DFT results

| Compound | Space group | Method | Remark | ΔEf [eV/atom] |
|---|---|---|---|---|
| BaCa3Ag4Sn4 | C2, No. 5 | MS2 | doubtful: it includes the strain energy of another functional's geometry | -0.52 |
| Pb3Hg3S4Se2 | P3m1, No. 156 | r2SCAN+D3(BJ) | doubtful: it includes the strain energy of another functional's geometry | -0.36 |
| ordered YSi0.25Ge0.75 | Cm, No. 8 | PBEsol | - | -0.96 |
| Sr2Y2O5 | C2/m, No. 12 | SCAN | doubtful: it includes the strain energy of another functional's geometry | -3.52 |
| IrSi2 | Fm-3m | PBEsol | - | -0.56 |
| ordered PtS1.5Se0.5 | Pm, No. 6 | r2SCAN+rVV10 | - | -0.50 |
| ZnHg4SSeTe3 | Cm | MACE-MPA-0 (machine-learned potential) | - | -0.24 |
| Cs3H2F | P-3m1, No. 164 | PBEsol | - | -1.03 |
| MgLiVO4 | Cmcm, No. 63 | MS0 | - | -2.69 |
| CaAg3Ga2 | P6/mmm, No. 191 | HSE06 | doubtful: it includes the strain energy of another functional's geometry | -0.23 |
| BiTlSe3 | R3m, No. 160 | RPA@r2SCAN | - | -0.26 |
| Sn3VS7Te | P3m1, No. 156 | LDA | doubtful: it includes the strain energy of another functional's geometry | -0.62 |